Simulation summary

Formula; Symmetry; Case; Functional; Remark; Result
Si(100)-(2×1):Cl with Cl–Si–Si–Cl dimers; -; reacted GaMe3 (split into C2H6ClGa (with Cl from the slab, with no bond to the surface) and CH3 (on Si)), coverage 0.85 per nm²; r2SCAN on r2SCAN+rVV10 geometries; other products may be lower; vacuum level with the adsorbate relative to that of the adsorbate-free surface -0.25 eV
a 5-layer stack of WS2 in AbA BcB AbA CaC AbA stacking; -; sites lettered from the bottom, anions in capitals; r2SCAN+rVV10; not checked against measurements; "average electrostatic potential at the atoms of layer 2 relative to those of layer 1 (layers numbered from the bottom) -45.9 mV; Δn_e transferred upwards from layer 1 to layer 2 1.65 ×10¹² cm⁻²; average electrostatic potential at the atoms of layer 3 relative to those of layer 2 (layers numbered from the bottom) 54.8 mV; Δn_e transferred upwards from layer 2 to layer 3 -1.71 ×10¹² cm⁻²; average electrostatic potential at the atoms of layer 4 relative to those of layer 3 (layers numbered from the bottom) 54.4 mV; Δn_e transferred upwards from layer 3 to layer 4 -1.71 ×10¹² cm⁻²"
arsenic selenide; No. 12; Mo-for-As substitution, on the 4i site with 6 Se neighbours at a mean 2.68 Å; DD-RSH-CAM; -; "shortest Mo–Se separation, defect charge +1 2.57 Å; displacement of Mo from the lattice site in charge state +1 0.16 Å; shortest Mo–Se separation, defect charge 0 2.60 Å; displacement of Mo from the lattice site in charge state 0 0.17 Å"
c-boron nitride; -; C–H defect pair (C(B)–H(i)), in its lowest form at each charge; DD-r2SCAN; not checked against measurements; "(0/−2) level relative to the valence band maximum 6.03 eV; dε(0/-2)/dP, referenced to the VBM 19 meV/GPa; pressure coefficient of the energy separation from the (0/-2) level up to the CBM -15 meV/GPa"
surface reaction cyclo[CH(SiI3)CHCHCHCH](ads) → Cp(ads) + SiI3(ads) on Si-terminated IrSi(011) in the b < a < c setting; -; -; rev-vdW-DF2; this method missed its lab check; "energy barrier for the surface reaction from the adsorbed initial state 1.03 eV; TS energy vs. gas-phase reactant -0.93 eV"
scandium trialuminide; No. 221; neutral Al monovacancy, rich limits set by the pure elements or spontaneous vacancies, ignoring other compounds; PBEsol on r2SCAN geometries; not checked against measurements; "formation energy in the Al-rich limit 1.57 eV; formation energy in the Sc-rich limit 0.94 eV"
the aqueous cleavage of the Si-O bond of Si(OSiH3)(OH)2-OSiH3 (a cluster model of SiO2) by water (helped by H2SO4); -; 3 further explicit waters, etchant at 1 mol/L, its parts already together, associative path; ωB97M-V/SMD//B3LYP-D4; this method missed its lab check; "relative Gibbs energy of the pre-reactive complex (25 °C, separated reactants as zero) 19.9 kJ mol⁻¹; G_rel of the 1st TS (forming Si–O bond, 25 °C, zero at separated reactants) 68.9 kJ mol⁻¹; free-energy difference at 25 °C (first intermediate, an adduct, minus separated reactants) 63.2 kJ mol⁻¹; G(TS2, 2 H transfers) − G(separated reactants) at 25 °C 72.8 kJ mol⁻¹; free energy of intermediate 2 (an adduct) with respect to the isolated reactants at 25 °C 69.0 kJ mol⁻¹; Gibbs energy ΔG at 25 °C of transition state 3 (silicon–oxygen bond cleavage accompanied by hydrogen transfer) referenced to infinitely separated reactants 70.9 kJ mol⁻¹"
bare C54-TiSi2(001); -; "C atom (bonded to 3 H and C; 2.9 Å above the adsorbate-free surface's top heavy atom) of intact adsorbed acetone, coverage 0.64 per nm²"; PBEsol ΔSCF on r2SCAN+rVV10 geometries; "its lab check passed, but had no case like this; the thin slab distorts; the surface is metastable, as it has a lower form"; C 1s binding energy (referenced to the Fermi level, calibrated to one measured line) 285.03 eV
aqueous-phase H⁺ dissociation step from C3H6NO3⁻ to C3H5NO3²⁻; -; ligand, in any protonation state: L-serinate; PBE0-D3(BJ)/SMD//B3LYP-D4 with 12 explicit outer waters; the method's mean absolute error on like measurements is 1.6 log units; −log K_a at 25 °C 13.9
Re lattice-matched in-plane to an Ag(111) substrate; -; -; PBEsol; the same calculation in r2SCAN+rVV10 missed its lab check on wetting; "wetting energy per atom for monolayer 1 (relative to unstrained bulk metal, negative if wetting is favorable) 2.16 eV; layer 2 addition energy per atom, relative to the equilibrium bulk metal -0.73 eV; layer 3 addition energy per atom, relative to the equilibrium bulk metal 0.44 eV; change in surface energy on adding the first monolayer, relative to the bulk metal 4.85 J/m2; E_b(1 ML) = (E_slab + N E_atom − E_ML/slab)/N 6.63 eV; E_buried − E_overlayer per film atom, for the first monolayer under the top substrate layer -0.46 eV"
clean TiN(100); -; "reaction [C2F3O2]* + MoCl5 → Cl* + [C2F3O2]MoCl4* at a full inhibitor layer of CF3COOH (bound by CF3COOH → C2O2F3* + ½ H2; 5.6 per nm²), 1.78 nm² cell, gas at 10 Pa"; transition-state theory on rev-vdW-DF2//r2SCAN+rVV10; "not checked against measurements; from a constrained structure, not a true saddle; with estimated vibrations"; lg(k/s⁻¹) for the reaction starting from the adsorbed state, 400 °C -21.6
the gas-phase ion-pair formation e⁻ + SiHFBr2 → SiFBr2⁺ + H⁻ + e⁻; -; -; CCSD(T)//ωB97X-D3(BJ); not checked against measurements; 0 K thermochemical threshold energy 11.09 eV
bare W(110) slab; -; "surface W atom (bonded to 10 W, and to N of the adsorbate; 0.1 Å above the adsorbate-free surface's top heavy atom; one of 2 alike) beside the adsorbed product of the step SiMe3(NMe2) → SiMe3* + NMe2*, coverage 0.88 per nm²"; r2SCAN ΔSCF on r2SCAN+rVV10 geometries; "its lab check passed, but had no case like this; the product may have lower forms"; "W 4f7/2 binding energy (referenced to the Fermi level, calibrated to one measured line) 31.21 eV; ΔE_B(W 4f7/2) relative to the substrate line -0.18 eV; W 4f7/2 initial-state shift vs. the substrate line -0.03 eV; final-state component of the W 4f7/2 CLS (referenced to the substrate line) -0.15 eV"
Pca2₁ Hf0.5Zr0.5O2 with 12.5% Yb on cation sites, compensated by vacancies on 3.12% of O sites; -; stress-free, one quasi-random Hf14Zr14Yb4O62 cell; r2SCAN; not checked against measurements; mean optical dielectric constant 4.71
gas-phase reaction AsCl2(OEt) → AsCl2 + OEt; -; -; a collision-limit estimate on ωB97M-V//PBE0-D3(BJ); not checked against measurements; "upper bound on log10(k∞/s⁻¹) at 200 °C -13.7; upper bound on log10(k∞/s⁻¹) at 300 °C -7.9; upper bound on log10(k∞/s⁻¹) at 400 °C -3.8"
reaction Co(PF3)* → Co* + PF3* on Co/Si-terminated CoSi(100) precovered with 15.4 Si per nm²; -; 1.17 nm² cell; optB88-vdW//rev-vdW-DF2; "the same calculation in rev-vdW-DF2 missed its lab check on clean surfaces' barriers; the barrier may be too high, as the path starts above the reactants' lowest state; the surface itself rearranges"; ΔE_a,app (covered − clean), with gas-phase reference states -0.73 eV
freestanding (0001)-oriented film of wurtzite GaN (P63mc, 2 cation layers thick); -; 2×2 cell, with 3 × (OH⁻ added on the positive face and H⁺ added on the negative face) per 35 Å² cell; one-shot HSE06 on r2SCAN+rVV10 orbitals and geometries; "this method missed its lab check; sensitive to the arrangement of H; the k-mesh can miss a band edge"; "ionisation energy from the bulk band edge (polarisation's positive face) 7.36 eV; bulk-referenced IP on the negative side of the polarization 5.03 eV"
gas-phase reaction e + MoClI → MoI + Cl⁺ + 2e; -; -; CCSD(T)//ωB97X-D3(BJ); not checked against measurements; 0 K thermochemical threshold energy 16.72 eV
amorphous Ga-Zn oxide (Ga:Zn = 1:1); -; "Zn atom (bonded to 3 O and 1 H; to 4 O without the defect; 1.83 Å from the defect) at an O vacancy holding one H (charge +1; as H on metal; the missing O was bonded to 2 Ga and 2 Zn; nearest metals Ga at 1.8 Å, Zn at 2.0 Å, Ga at 2.5 Å, Zn at 2.7 Å and Zn at 2.9 Å)"; r2SCAN; "not checked against measurements; a learned potential made the glass; without the cell's charged background, about 0.2 eV higher per unit of positive charge; with the core hole its sign may differ"; "initial-state ΔBE(Zn 1s) vs. the Zn mean in the defect-free film 0.43 eV; defect-induced initial-state shift in the Zn 1s binding energy of the same atom 0.56 eV"
gas-phase dissociation Ta(NtBu)(NEt2)⁻ → Ta(NEt2)⁻ + NtBu; -; -; ωB97M-V//ωB97X-D3(BJ); not checked against measurements; dissociation energy (T = 0 K) 6.34 eV
aqueous [Mn(C2H3N3)(H2O)5]²⁺; -; "octahedral, sextet, ligand bound by 1 ring N, protonated at ring N; ligand, in any protonation state: 1,2,4-triazole"; ωB97M-V/SMD//B3LYP-D4 with no outer waters; -; "HOMO energy -9.607 eV; LUMO energy (may be a diffuse state) 0.390 eV; ΔG_solv (implicit solvent) -794.1 kJ mol⁻¹; dipole moment about the center of mass 4.30 D"
gaseous BH3(OH2); -; name: aquatrihydridoboron; r2SCAN-D4//ωB97X-D3(BJ); "not checked against measurements; the ion is at best metastable; a dipole-bound anion wouldn't show in this basis"; adiabatic electron affinity (anion is a weakly bound complex of fragments) 0.23 eV
elementary step CCCHCC* → CHCC* + C2* on θ-CuAl2(001) with Al termination; -; -; rev-vdW-DF2; "not checked against measurements; the surface itself rearranges"; reaction energy relative to isolated adsorbed species, without coadsorbate interactions 0.00 eV
lone Pd atom on free-standing graphene with a six-atom hole made by deleting a single ring; -; -; HSE06+rVV10 on r2SCAN+rVV10 geometries; the same calculation in r2SCAN+rVV10 missed its lab check; "E_bind at the most favourable binding site, free-atom reference, positive when bound 5.97 eV; ΔE at the most stable site, relative to an adatom on the defect-free sheet -4.78 eV"
the gas-phase ligand exchange SiH3N(CH3)2 + AlCl3 → SiH2ClN(CH3)2 + AlHCl2; -; -; ωB97M-V//ωB97X-D3(BJ); "not checked against measurements; the saddle lies below the separated products"; activation enthalpy at 298 K relative to the separated reactants on the singlet surface 20.2 kJ mol⁻¹
amorphous SiO2 surface with an OH density of 4.1 nm⁻²; -; "reaction [C4H7O2]* + HfCp(NMe2)3 → NMe2* + [C4H7O2]Hf(C5H5)(NMe2)2 (HfCp(NMe2)3 = (cyclopentadienyl)tris(dimethylamido)hafnium) at a full inhibitor layer of butanoic acid (bound by nPrCOOH + OH* → C4H7O2* + H2O; 3.4 per nm²), 1.45 nm² cell, gas at 10 Pa"; transition-state theory on ωB97M-V//r2SCAN+rVV10; "not checked against measurements; from a constrained structure, not a true saddle; one patch of a glass that a learned potential made; the slab has a lower form; with estimated vibrations"; "log₁₀ of the net reaction rate per surface site (s⁻¹) at 150 °C, side reactions ignored -18.1; log₁₀ of the net reaction rate per surface site (s⁻¹) at 250 °C, side reactions ignored -15.6; log₁₀ of the net reaction rate per surface site (s⁻¹) at 350 °C, side reactions ignored -13.9"
gaseous WO2I2⁺; -; doublet, cation of: diiododioxotungsten; ωB97X-D3(BJ); -; "central atom–ligand distance d(W–O) 1.678 Å; central atom–ligand distance d(W–I) 2.606 Å; I–W–I valence angle 84 degrees; I–W–O angle 116 degrees; O–W–O valence angle 109 degrees"
Mg_In with added H near the a-HfO2/a-In2O3 interface; -; 3.0 Å into the amorphous In2O3 from interface 1; HISS; "one site in one model; shallow levels aren't counted; its depth differs with its charge"; "equilibrium charge state for E_F = E_VBM of a-In2O3 2 e; q at E_F = E_CBM of amorphous In2O3 0.00 e"
Ca-Ti co-doped wurtzite AlN with 16.7% Ca and 16.7% Ti on the cation sites; -; stress-free, one quasi-random Al32Ca8Ti8N48 cell; PBEsol; not checked against measurements; "cell parameter a 3.255 Å; unit-cell dimension along the c axis 5.090 Å"
bare hexagonal La2O3(0001); -; reaction LaCl3(PEt3)* + 3 H* (on O) → La vacancy holding 3 H + LaCl3(PEt3)(g) at a top La atom (originally bonded to 6 O), 1.20 nm² cell; RPBE//r2SCAN+rVV10; "not checked against measurements; a state may be metastable"; energy change on desorption of the etch product 1.40 eV
non-crystalline AlF3; -; ligand transfer F* + Hhfac → hfac* + HF, which hands hfac to a top Al atom (originally bonded to 5 F), 1.39 nm² cell; HSE06-D3(BJ)//r2SCAN+rVV10; "r2SCAN+rVV10 missed its lab check on barriers; a higher saddle may lie on the way; a lower path may exist; one site of one small amorphous model; the barrier may be largely the molecule's release from another site"; "intrinsic activation energy (relative to the adsorbed reactant) 1.70 eV; ΔE_TS (relative to the separated reactants) 0.16 eV; transition-state energy relative to the adsorbed products 0.11 eV"
Mo; Im-3m; under a constant hydrostatic tension of 2 GPa, in tension along [111], other stresses relaxed, stress and strain counted from the hydrostatic state; r2SCAN; -; "strain perpendicular to both the pulling direction and [1-10] at 1% axial extension -0.3 %; strain perpendicular to both the pulling direction and [1-10] at 2.5% axial extension -0.8 %; strain perpendicular to both the pulling direction and [1-10] at 5% axial extension -1.6 %; strain perpendicular to both the pulling direction and [1-10] at 7.5% axial extension -2.3 %; strain perpendicular to both the pulling direction and [1-10] at 10% axial extension -3.0 %; strain perpendicular to both the pulling direction and [1-10] at 12.5% axial extension -3.6 %"